Simulation summary

BeAg2PbSe4 (space group I-4) by SCAN+rVV10 → volume 25 Å³ per atom